[OFR2] NbMo2Si3C6 in P3m1: density of states within about 0.4 eV of the Fermi level = 0.356 states/eV per atom
[PET-OMat-S (machine-learned potential)] Ta3W3Mo2 in Immm, [001] axis strained uniaxially by +2.4%: volume = 16.9 Å³/atom